DFT results

A surface O atom (bonded to Si, and to Si of the adsorbate; 0.4 Å below the adsorbate-free surface's top heavy atom) beside the adsorbed product of the step O-Si(nPr)(OMe)2* + H2O → O-Si(nPr)(OH)(OMe)* + MeOH (earlier: Si(nPr)(OMe)3 binds at O-H and loses OMe as MeOH) on α-cristobalite SiO2(101) slab with single (Q3) silanols at a coverage of 4.9 nm⁻² (coverage 0.61 per nm²) was studied in r2SCAN ΔSCF on r2SCAN+rVV10 geometries (remark: its lab check passed, but had no case like this; the product may have lower forms), where its binding energy E_b of the oxygen 1s level with respect to the vacuum level of the surface without adsorbates (calibrated to one measured line) equals 537.78 eV, its binding energy offset of the oxygen 1s photoemission peak from the substrate's own peak equals -0.20 eV, its initial-state O 1s chemical shift referenced to the substrate signal equals -0.12 eV and its final-state (screening) contribution to the O 1s binding energy shift from the substrate line equals -0.08 eV.
A surface O atom (bonded to 2 H and In; donating an H bond to Cl, donating an H bond to O; 0.3 Å above the adsorbate-free surface's top heavy atom) beside intact adsorbed HfCl4 on a-InGaZnO4 with OH coverage of 6.9 nm⁻² (coverage 0.86 per nm²) was studied in HSE06 ΔSCF on r2SCAN+rVV10 geometries (remark: its lab check passed, but had no case like this; one small patch, and a learned potential made the glass; the surface is metastable, as it has a lower form; a bond of the surface opens), where its binding energy E_b of the oxygen 1s level with respect to the vacuum level of the surface without adsorbates (calibrated to one measured line) equals 537.82 eV and its binding energy offset of the oxygen 1s photoemission peak from the substrate's own peak equals 3.28 eV.
Within HSE06 ΔSCF on r2SCAN+rVV10 geometries, a surface O atom (bonded to 3 Hf; 2.0 Å below the surface's top heavy atom; one of 3 alike) of monoclinic HfO2(-111) hydroxylated to 2.3 bridged and 2.3 terminal OH groups/nm² (remark: its lab check passed, but had no case like this) is found to have an O 1s BE (vs. E_vac, one-point calibration to experiment) of 534.74 eV and a binding energy offset of the oxygen 1s photoemission peak from the substrate's own peak of -0.45 eV.
An O atom (in OH; bonded to H, and to Si of the surface; donating an H bond to N) of reacted N2O (split into N2 (with no bond to the surface) and OH (with H from the slab, on Si)) on fully H-covered 4H-SiC(0001) (one adatom on each surface Si site) (coverage 1.02 per nm²) was studied in HSE06 ΔSCF on r2SCAN+rVV10 geometries (remark: other products may be lower), where its binding energy E_b of the oxygen 1s level with respect to the vacuum level of the surface without adsorbates (calibrated to one measured line) equals 537.10 eV.